First-principles data

We ran r2SCAN+rVV10 with HSE06 band edges on hexagonal MoTe$_2$(0001) with an orthorhombic Sr$_2$PdO$_3$(001) overlayer and found that its valence band step from MoTe$_2$ to Sr$_2$PdO$_3$ is 0.164 eV and its conduction band step from MoTe$_2$ to Sr$_2$PdO$_3$ is 0.986 eV.
We ran DFT-r2SCAN on rhombohedral barium lanthanum oxide Ba$_3$La$_4$O$_9$ (R3) and found that its average volume per atom is 19.8 Å³/atom.
We ran DFT-r2SCAN on the amorphous ZrO$_2$/SrTi interface (remark: a learned potential made the glass) and found that its metal work function after separation from the dielectric is 2.84 eV and its work of separation with slabs frozen at the interface geometry is 3.38 J/m2.
When cubic Li$_2$Se(110) on a tetragonal CuInS$_2$(101) substrate is calculated with r2SCAN+rVV10, the work of separation W$_{sep}$ is 0.861 J/m2, the minimum atom–atom distance between film and substrate is 2.39 Å and the dipole-induced potential shift at the interface is -0.999 eV.
When cubic Au(100) on a cubic CdTe(100) substrate is calculated with r2SCAN+rVV10 (remark: this method failed a lab check: work of separation), the work of separation W$_{sep}$ is 1.37 J/m2.
When the AlSb/AlGaSb (Al content 18.75%) heterojunction grown on AlSb(001) is calculated with HSE06 + SOC, the conduction band step from AlSb to Al$_{0.1875}$Ga$_{0.8125}$Sb is -0.436 eV, the valence band step from Al$_{0.1875}$Ga$_{0.8125}$Sb to AlSb is -0.415 eV, the calculated energy gap of AlSb is 1.54 eV and the calculated energy gap of Al$_{0.1875}$Ga$_{0.8125}$Sb is 0.691 eV.
When cubic HfW$_2$(110) on a W(110) (Im$\bar{3}$m) substrate is calculated with r2SCAN+rVV10, the work of separation W$_{sep}$ is 5.59 J/m2, the minimum atom–atom distance between film and substrate is 2.66 Å and the ΔΦ (HfW$_2$ relative to W) is -0.878 eV.
When rhombohedral Ni$_3$S$_2$(21$\bar{3}$1)/tetragonal Ba$_4$As$_2$O(101), coincidence cell 2 is calculated with r2SCAN+rVV10 with HSE06 band edges (remark: this method failed a lab check: a barrier's change between two metals on one substrate), the Schottky barrier to the conduction band is 0.602 eV and the Schottky barrier to the valence band is 0.531 eV.
We ran r2SCAN+rVV10 on orthorhombic Ru$_4$Si$_3$(001) on a tetragonal NbIr(110) substrate and found that its work of separation W$_{sep}$ is 4.86 J/m2, its minimum atom–atom distance between film and substrate is 2.27 Å and its ΔΦ (Ru$_4$Si$_3$ relative to NbIr) is -0.0823 eV.
We ran r2SCAN+rVV10 on cubic Pt(100) on a tetragonal TiAl(110) substrate, coincidence cell 3 and found that its work of separation W$_{sep}$ is 6.38 J/m2, its minimum atom–atom distance between film and substrate is 2.58 Å and its ΔΦ (Pt relative to TiAl) is 1.59 eV.
We ran r2SCAN+rVV10 on hexagonal Ti$_2$AlC(0001) on an orthorhombic Sb$_2$S$_3$(100) substrate (remark: this method failed a lab check: work of separation) and found that its work of separation W$_{sep}$ is 3.71 J/m2.
When R-3m RbSmS2(10-14) on R-3m CdCN2(01-12) is calculated with r2SCAN+rVV10 with HSE06 band edges (remark: 4f levels left out), the valence band step from CdCN$_2$ to RbSmS$_2$ is 0.301 eV and the conduction band step from CdCN$_2$ to RbSmS$_2$ is -0.207 eV.
When cubic SrTiO$_3$(110) with a trigonal CaI$_2$(0001) overlayer is calculated with r2SCAN+rVV10 with HSE06 band edges, the valence band step from SrTiO$_3$ to CaI$_2$ is 0.130 eV and the conduction band step from SrTiO$_3$ to CaI$_2$ is 1.07 eV.
We ran r2SCAN+rVV10 on orthorhombic Bi$_2$MoO$_6$(120) on a monoclinic ScAl$_3$N$_4$(010) [wurtzite (11-20)] substrate and found that its work of separation W$_{sep}$ is 1.64 J/m2, its minimum atom–atom distance between film and substrate is 1.79 Å and its dipole-induced potential shift at the interface is 0.141 eV.
We ran r2SCAN+rVV10 on rhombohedral IrF$_3$(10$\bar{1}$1) on a cubic Ca$_3$BiN(100) substrate and found that its work of separation W$_{sep}$ is 3.50 J/m2, its minimum atom–atom distance between film and substrate is 2.24 Å and its dipole-induced potential shift at the interface is 3.49 eV.
When Fm-3m Ag(111) on R-3 MnTiO3(0001) is calculated with r2SCAN+rVV10 with HSE06 band edges (remark: this method failed a lab check: a barrier's change between two metals on one substrate), the Schottky barrier to the conduction band is 1.56 eV and the Schottky barrier to the valence band is 1.79 eV.